DFT results

We ran r2SCAN+rVV10 on AlMe2Cl adsorbed on bare C54-TiSi2(001) (intact molecule, surface coverage 0.64 nm^-2) (remark: the thin slab distorts; the surface is metastable, as it has a lower form; at best metastable, as a reacted form is lower in r2SCAN+rVV10) and found that its largest change in Al-C bond length on adsorption is 0.095 Å and its largest change in C-H bond length on adsorption is 0.013 Å.